tetragonal PbZnCdGeAs4 (I-4, tetragonal) by SG4 → mixing energy relative to CdZnGe2As4 and CdZnPb2As4 in the I-4 structure 14.20 meV/atom